| crystal | symmetry | system | theory | remark | highest optical phonon frequency at Γ [cm-1] |
|---|---|---|---|---|---|
| C34H26 | P-1 | at 1.5 GPa | r²SCAN+D3(BJ) | without LO-TO splitting | 3222 |
| Cd5ZnSe5Te | P3 | - | PET-OMat-S (machine-learned potential) | without LO-TO splitting | 186 |
| B2Ir3U | P6/mmm, No. 191 | - | DFT (PBEsol) | without LO-TO splitting | 669 |
| YAl12 | Fm-3m | - | PET-MAD-S 1.6 (machine-learned potential) | without LO-TO splitting | 439 |
| CuN2Pd | I-42d, No. 122 | - | PET-OMat-S (machine-learned potential) | without LO-TO splitting | 454 |
| Mn2NiMoO6 | R3 | - | MACE-MPA-0 (machine-learned potential) | without LO-TO splitting | 589 |
| AlGaLa2O6 | R-3, No. 148 | - | SevenNet-0 (machine-learned potential) | without LO-TO splitting | 692 |
| GdNiSi | I41md, No. 109 | - | SevenNet-0 (machine-learned potential) | without LO-TO splitting | 330 |
| Co4NiPt3 | Immm, No. 71 | - | EAM (force field) | without LO-TO splitting | 264 |
| Al5AsInSb5 | P3m1, No. 156 | - | SevenNet-l3i5 (machine-learned potential) | without LO-TO splitting | 327 |
| AlAsInP | Pmm2, No. 25 | - | r2SCAN meta-GGA | without LO-TO splitting | 400 |
| AuFe2Zr3 | P4/mmm, No. 123 | - | DFT (PBEsol) | without LO-TO splitting | 232 |